First-principles data

1. amorphous Al2O3 with 7.2 OH per nm², reaction [C5H9O2]* + MoCl5 → Cl* + [C5H9O2]MoCl4* at a full inhibitor layer of pivalic acid (bound by tBuCOOH + OH* → C5H9O2* + H2O; 3.6 per nm²), 1.11 nm² cell: HSE06-D3(BJ)//r2SCAN+rVV10 (remark: not checked against measurements; from a constrained structure, not a true saddle; its electronic state is in doubt; one patch of a glass that a learned potential made; the slab has a lower form) ΔETS (vs. separated reactants) 3.22 eV, activation energy Ea referenced to the adsorbed state 3.74 eV
2. H at an interstitial site in a-InGaZnO₄, 168-atom sample no. 8, Fermi level at the conduction band minimum, against ½H2: DD-PBE0 (remark: a learned potential made the glass; the activation energy is too high, to judge by measurements; corrected for the glass's own relaxation) E_f + Em (lowest formation energy, long-range migration barrier), q = +1 0.80 eV
3. the product complex of the gas-phase oxygen transfer CoCp(CO) + N2O → CoOCp(CO) + N2, triplet: ωB97X-D3(BJ) ΔS(298 K, 1 bar) relative to separated reactants -102.7 J/(mol K), Hirshfeld charge of the first reactant fragment 0.29 e, sum of atomic spin populations over the first reactant 1.10
4. gas-phase reaction AlMe2(tBu) → AlMe2 + tBu: a collision-limit estimate on CCSD(T)//PBE0-D3(BJ) (remark: not checked against measurements) upper bound on log10(k∞/s⁻¹) at 200 °C -13.3, upper bound on log10(k∞/s⁻¹) at 300 °C -7.7, upper bound on log10(k∞/s⁻¹) at 400 °C -3.7
5. amorphous SiO2 with 4.1 OH per nm², MoF6 adsorbed on a full inhibitor layer of acetylacetone (enol) (bound by Hacac → C5H7O2* + H*; 0.7 per nm²), 1.45 nm² cell: HSE06-D3(BJ)//r2SCAN+rVV10 (remark: not checked against measurements; one patch of a glass that a learned potential made; the slab has a lower form) molecular E_ads, negative for exothermic adsorption -0.76 eV
6. a single Ni adatom on graphene: rev-vdW-DF2 (remark: the same calculation in r2SCAN+rVV10 missed its lab check on metal adatoms; the program warned about an electronic state) adatom binding energy relative to the free atom (negative = bound) -1.551 eV
7. molybdenite (MoS₂) (space group P6₃/mmc), Ba dopant on a Mo site (Ba_Mo), with the pure elements as reservoirs: r2SCAN+rVV10 with HSE06 band edges (remark: not converged with the cell's size; not checked against measurements) defect formation enthalpy with the Fermi energy at midgap 5.26 eV, most stable charge state with the Fermi level at midgap -1 e
8. reaction Ir(EtCp)(chd)* → Ir(cyclo[C(CHCH3)CHCHCHCH])(chd)* + H* on Ir(111) precovered with 1.2 (EtCp) per nm², 1.61 nm² cell, chd: 1,3-cyclohexadiene: rev-vdW-DF2 (remark: this method missed its lab check on clean surfaces' barriers) ETS − EIS, with the adsorbed reactant as initial state 0.74 eV, transition-state destabilisation relative to the clean surface, both energies referenced to the gas (positive = less stable) 0.42 eV